Simulation summary

CH<sub>2</sub>CCH<sub>2</sub>/β-Mo<sub>2</sub>N(001) (mixed Mo/N termination)
functional: RPBE//rev-vdW-DF2
remark: the same calculation in rev-vdW-DF2 missed its lab check
adsorption energy (negative values indicate binding): -1.79 eV
formation energy referenced to gas-phase CH<sub>4</sub> and H<sub>2</sub>: 3.05 eV

one Pt atom on free-standing graphene with a single C vacancy under 2% biaxial tensile strain
functional: rev-vdW-DF2 on r2SCAN+rVV10 geometries
remark: the same calculation in r2SCAN+rVV10 missed its lab check
E<sub>sheet</sub> + E<sub>free</sub> atom − E<sub>sheet</sub>+atom at the most stable site: 8.02 eV
saddle-point energy for passing through, measured from the free-atom limit: -5.55 eV
ΔE<sub>min</sub> (ref. adatom on pristine sheet): -6.05 eV
transition-state energy for passing through the sheet, relative to an adatom on the pristine sheet: -3.58 eV

aqueous [Ga(C3H6NO2)(H2O)4]²⁺, octahedral, singlet, ligand bound by 1 amine N and 1 carboxyl O; ligand, in any protonation state: L-alaninate
functional: ωB97M-V/SMD//B3LYP-D4 with 12 explicit outer waters
net IAO charge on the outer-sphere waters: 0.67 e

AlH<sub>2</sub>F(ads) → AlHF(ads) + H(ads) on NiAl(110) with mixed Al/Ni termination
functional: r2SCAN+rVV10//rev-vdW-DF2
remark: the same calculation in rev-vdW-DF2 missed its lab check
transition-state energy relative to the adsorbed reactant: 0.08 eV
transition-state energy relative to the gas-phase reactant: -2.32 eV